* Σ39 (752)[-111] symmetric tilt grain boundary in fcc Cu: r2SCAN + Landauer transport (remark: this method missed its lab check) specific resistance 0.147 fΩ m², mean electron reflection probability 14.4 %, Landauer conductance per area 0.9849 ×10¹⁵ S/m²
* asymmetric Σ3 [1-10] tilt boundary of a (774)/(558) bicrystal of bcc W: r2SCAN + Landauer transport (remark: this method missed its lab check; may not be converged) specific resistance 1.49 fΩ m², mean electron reflection probability 55.6 %, Landauer conductance per area 0.3717 ×10¹⁵ S/m²
* fcc Ir(111)/Si/fcc Ir(111) junction with 6.9 Si atoms per nm², stacking from bottom to top, close-packed rows parallel, leads aligned: LAK + Landauer transport (remark: the same calculation in r2SCAN missed its lab check on sharp joins of pure metals; an idealized interface) specific resistance 0.669 fΩ m², mean electron reflection probability 55.4 %, Landauer conductance per area 0.8290 ×10¹⁵ S/m²
* hcp Ru(0001)/Os2Al3-type Ru2Al3(110) interface, stacking from bottom to top, 15:3 coincidence cell, strain ≤ 1.8%, close-packed rows rotated by 25° from one crystal to the next: LAK + Landauer transport (remark: the same calculation in r2SCAN missed its lab check on sharp joins of pure metals; an idealized interface) specific resistance 1.99 fΩ m², mean electron reflection probability (incident from the lower Ru) 82.0 %, mean electron reflection probability (incident from the upper Ru2Al3) 40.3 %, Landauer conductance per area 0.3068 ×10¹⁵ S/m²